Ca2La4Sn2CN in I4/mmm
functional: optB86b-vdW
remark: doubtful: it includes the strain energy of another functional's geometry
formation energy per atom: -0.8 eV per atom

cubic spinel ZnGa₂O₄, ε = -1.5% along [111], all other strain components zero
functional: LC-ωPBE
calculated minimum direct band gap: 10.18 eV